Ag2Co2PtAl5 in C2/m; PET-OMat-S (machine-learned potential); GH: 39.29 GPa; modulus of elasticity (Hill average): 107.3 GPa; Poisson's ratio (Hill): 0.366; speed of sound (longitudinal, polycrystalline): 4.887 km s⁻¹; aggregate shear-wave velocity VS: 2.248 km s⁻¹; Debye characteristic temperature from elastic data: 311.6 K